First-principles data

Task: estimate the DFT-HSE06 result for a titanium(IV) oxysulfate(101) slab (space group No. 62) (outermost layer O, subsurface 2 O and S, from the bulk band edges).
Answer: VBM depth below vacuum 9.86 eV

Task: estimate the DFT-HSE06 result for Co migration by the interstitial mechanism in ZnO (space group P63mc) (wurtzite, charge +2, unpaired electrons: 3).
Answer: migration energy in the (0 0 1) plane 0.70 eV